Calculated properties

r²SCAN+rVV10 run on bare Ru(0001), band of the symmetric Ru-F stretch of F bonded to three Ru (one mode per cell) at the reacting site after the step WF6 → WF5* + F*, 1.0 nm² cell (remark: not checked against measurements; the product may have lower forms) finished: IIR per cell (E ⊥ surface) = 6.1 km/mol
rev-vdW-DF2 run on OH-terminated amorphous InGaZnO₄ (6.9 OH nm⁻²), band of the O-H stretch of OH bonded to Ga and In (2 modes per cell) at the reacting site before the step O-H* + AlMe3 → O-AlMe2* + CH4, 1.2 nm² cell (remark: not checked against measurements; one small patch, and a learned potential made the glass) finished: IIR per cell (E ⊥ surface) = 35 km/mol